Computed values

According to r²SCAN+rVV10, AlSe [#194] (at 300 K) has a lattice thermal conductivity along the a axis within a single 100 nm grain of 16 W/m-K, a κ_L along b in a single 100 nm grain of 16 W/m-K and a single-grain lattice thermal conductivity κ_l (c axis, 100 nm grain) of 0.91 W/m-K.

According to HSE06 + SOC, electron transport in Cd2Ba2As3 [#12] has a thermoelectric power at 900 K and a carrier density of 1e+18 cm⁻³ of -188 uV/K, a thermoelectric power at 900 K and a carrier density of 1e+19 cm⁻³ of -349 uV/K, a thermoelectric power at 900 K and a carrier density of 1e+20 cm⁻³ of -176 uV/K and a thermoelectric power at 900 K and a carrier density of 1e+21 cm⁻³ of -42 uV/K.

According to HSE, p-type carriers in DyLiS2 [#166] has a thermoelectric power at 900 K and a carrier density of 1e+18 cm⁻³ of 708 uV/K, a thermoelectric power at 900 K and a carrier density of 1e+19 cm⁻³ of 510 uV/K, a thermoelectric power at 900 K and a carrier density of 1e+20 cm⁻³ of 315 uV/K and a thermoelectric power at 900 K and a carrier density of 1e+21 cm⁻³ of 150 uV/K.

At the r²SCAN level, CuGaSeS [I212121] shows a mean on-site interatomic force constant (IFC) for Cu of 64 N/m, a mean on-site interatomic force constant (IFC) for Ga of 161 N/m, a mean on-site interatomic force constant (IFC) for Se of 155 N/m and a mean on-site interatomic force constant (IFC) for S of 157 N/m.

At the r²SCAN level, In2MnBiS6 [#2] shows a mean phonon frequency of 181 cm-1, a Debye temperature from the mean phonon frequency of 347 K, a widest phononic band gap of 10 cm-1, a zero-point vibrational energy (ZPVE) of 33.6 meV/atom and a mass-specific isochoric heat capacity at 298 K of 0.336 kJ/(kg K).

At the r²SCAN level, Bi3TeO9B [#173] shows a maximum polar-mode LO frequency ω_LO of 1315 cm-1.

According to HSE06 + SOC, electrons in ZnGaAlSe4 [I-4] has a (PF/τ)_max (300 K, abs(S) ≥ 100 μV/K) of 1.8 ×10¹⁰ W/(m K² s) and a (PF/τ)_max (600 K, abs(S) ≥ 100 μV/K) of 4.8 ×10¹⁰ W/(m K² s).

At the r²SCAN level, Y2O3 [#167] (at 300 K) shows a κ_L,a of 13 W/m-K, a b-axis lattice thermal conductivity of 13 W/m-K and a lattice thermal conductivity along [001] of 12 W/m-K. Experiment gives Y2O3 (Ia-3) a thermal conductivity of 13.4 W/(m K) (single crystal, 298 K). Experiment gives Y2O3 (cubic, Ia-3) a thermal conductivity of 14 W/(m K) (polycrystal, 300 K).

At the r²SCAN level, SrGeF6 [#148] shows a formation enthalpy of -3.31 eV per atom.

At the r²SCAN + SOC level, p-type carriers in In2Te3 [#44] (remark: The undoped crystal's own electrons and holes change the coefficient by 10 μV/K or more up to 10¹⁸ per cm³ at 600 K and up to 10¹⁹ at 900 K, and the second set's often at heavier doping and lower temperature too. Those values, of which some even have their sign reversed, hang on the gap, and on giving electrons and holes the same relaxation time. r2SCAN usually makes a gap too narrow. HSE06 gives these bands a gap of 0.86 eV) shows a max. power factor/τ (T = 300 K) of 9.8 ×10¹⁰ W/(m K² s), a max. power factor/τ (T = 600 K) of 18 ×10¹⁰ W/(m K² s) and a max. power factor/τ (T = 900 K) of 25 ×10¹⁰ W/(m K² s).

According to HSE06 + SOC, p-type carriers in Zr7Ba2O16 [#148] has a thermoelectric power at 900 K and a carrier density of 1e+18 cm⁻³ of 805 uV/K, a thermoelectric power at 900 K and a carrier density of 1e+19 cm⁻³ of 607 uV/K, a thermoelectric power at 900 K and a carrier density of 1e+20 cm⁻³ of 410 uV/K and a thermoelectric power at 900 K and a carrier density of 1e+21 cm⁻³ of 220 uV/K.

At the HSE06 + SOC level, GaInZnTe2Se2 [#5] shows a ratio of electrical conductivity to relaxation time along the highest-conductivity axis at 900 K without doping of 0.00031 ×10¹⁸ per Ω m s, an electrical conductivity divided by relaxation time (undoped, second-best conducting axis, 900 K) of 0.00016 ×10¹⁸ per Ω m s and a lowest principal conductivity over scattering time at 900 K without doping of 0.00015 ×10¹⁸ per Ω m s.

According to r²SCAN, KPd2F5 [Pnma] (at 300 K) has an upper cut-off frequency enclosing 50% of the integrated spectral thermal conductivity κ(ω) of 37 cm-1 and an upper cut-off frequency enclosing 90% of the integrated spectral thermal conductivity κ(ω) of 293 cm-1.

At the r²SCAN+U level, CoTa2O6 [P42/mnm] shows a square root of the c-axis mean-square displacement (MSD) of Co at 298 K of 0.062 Å, an rms thermal displacement of Co atoms normal to the c axis at 298 K of 0.076 Å, a square root of the c-axis mean-square displacement (MSD) of Ta at 298 K of 0.064 Å, an rms thermal displacement of Ta atoms normal to the c axis at 298 K of 0.079 Å, a square root of the c-axis mean-square displacement (MSD) of O at 298 K of 0.070 Å and an rms thermal displacement of O atoms normal to the c axis at 298 K of 0.078 Å.

At the HSE06 + SOC level, p-type carriers in SnMg6O8 [#225] shows a max. power factor/τ (T = 300 K) of 30 ×10¹⁰ W/(m K² s), a max. power factor/τ (T = 600 K) of 39 ×10¹⁰ W/(m K² s) and a max. power factor/τ (T = 900 K) of 42 ×10¹⁰ W/(m K² s).

According to r²SCAN, NpBa3F10 [#63] has a distance to the convex hull of 0.0 meV/atom, a cohesive energy of 5.54 eV per atom, a density of 5.94 g/cc and a formation energy with SOC of -4.163 eV per atom.

At the r²SCAN + SOC level, electron transport in RbCO2N5 [#9] (remark: The electrons are so heavy that they may hop rather than move in bands, which the calculation assumes) shows a thermoelectric power at room temperature and a carrier density of 1e+18 cm⁻³ of -797 uV/K, a thermoelectric power at room temperature and a carrier density of 1e+19 cm⁻³ of -599 uV/K, a thermoelectric power at room temperature and a carrier density of 1e+20 cm⁻³ of -400 uV/K and a thermoelectric power at room temperature and a carrier density of 1e+21 cm⁻³ of -198 uV/K.

According to HSE06 + SOC, electron transport in WLa2SrO7 [#14] (remark: The electrons are so heavy that they may hop rather than move in bands, which the calculation assumes) has a thermoelectric power at 900 K and a carrier density of 1e+18 cm⁻³ of -812 uV/K, a thermoelectric power at 900 K and a carrier density of 1e+19 cm⁻³ of -614 uV/K, a thermoelectric power at 900 K and a carrier density of 1e+20 cm⁻³ of -415 uV/K and a thermoelectric power at 900 K and a carrier density of 1e+21 cm⁻³ of -218 uV/K.

According to r²SCAN, Ru3Ta [#221] has a superconducting gap Δ of 0.97 meV, a relative spread of the superconducting gap of 59 %, a superconducting London penetration depth of 33 nm, a SC coherence length (ξ) of 74 nm, a phonon-enhanced Sommerfeld coefficient of 16 mJ/(K² mol of formula units) and a total DOS at the Fermi level (both spins) of 0.97 per eV per atom.

According to r²SCAN + SOC, Hg2CdSe3 [Cc] (remark: The undoped crystal's own electrons and holes change the coefficient by 10 μV/K or more up to 10¹⁹ per cm³ at 300 K, up to 10²⁰ at 600 K and up to 10²⁰ at 900 K, and the second set's often at heavier doping and lower temperature too. Those values, of which some even have their sign reversed, hang on the gap, and on giving electrons and holes the same relaxation time. r2SCAN can close a real gap) has a ratio of electrical conductivity to relaxation time along the highest-conductivity axis at room temperature without doping of 0.59 ×10¹⁸ per Ω m s, a ratio of electrical conductivity to relaxation time along the highest-conductivity axis at 600 K without doping of 1.6 ×10¹⁸ per Ω m s, a ratio of electrical conductivity to relaxation time along the highest-conductivity axis at 900 K without doping of 2.9 ×10¹⁸ per Ω m s, an electrical conductivity divided by relaxation time (undoped, second-best conducting axis, 300 K) of 0.58 ×10¹⁸ per Ω m s, an electrical conductivity divided by relaxation time (undoped, second-best conducting axis, 600 K) of 1.5 ×10¹⁸ per Ω m s and an electrical conductivity divided by relaxation time (undoped, second-best conducting axis, 900 K) of 2.8 ×10¹⁸ per Ω m s.

At the HSE06 + SOC level, Ca5Ga2Sb6 [Pbam] shows an undoped electrical conductivity over relaxation time along the a axis at room temperature of 0.0024 ×10¹⁸ per Ω m s, an undoped electrical conductivity over relaxation time along the a axis at 600 K of 0.098 ×10¹⁸ per Ω m s, an undoped electrical conductivity over relaxation time along the a axis at 900 K of 0.38 ×10¹⁸ per Ω m s, a ratio of b-axis electrical conductivity to relaxation time at room temperature without doping of 0.0059 ×10¹⁸ per Ω m s, a ratio of b-axis electrical conductivity to relaxation time at 600 K without doping of 0.28 ×10¹⁸ per Ω m s and a ratio of b-axis electrical conductivity to relaxation time at 900 K without doping of 1.1 ×10¹⁸ per Ω m s.

According to HSE, the La 3d5/2 XPS peak of TiLa3Sb5 [#193] has a XPS binding energy referenced to E_F of 826.75 eV.

At the HSE06 + SOC level, p-type carriers in anti-ReO3 Cu3N shows a max. power factor/τ (T = 300 K) of 12 ×10¹⁰ W/(m K² s), a max. power factor/τ (T = 600 K) of 33 ×10¹⁰ W/(m K² s) and a max. power factor/τ (T = 900 K) of 59 ×10¹⁰ W/(m K² s).

At the r²SCAN and r²SCAN+rVV10 level, MoO3 [#7] (remark: signs depend on the cell's orientation) shows an electro-optical coefficient r42 of 31.2 pm/V, an electro-optical coefficient r62 of -30.0 pm/V, an electro-optical coefficient r33 of 22.4 pm/V, an electro-optical coefficient r53 of -19.1 pm/V, an electro-optical coefficient r23 of 18.1 pm/V and an electro-optical coefficient r13 of 9.29 pm/V.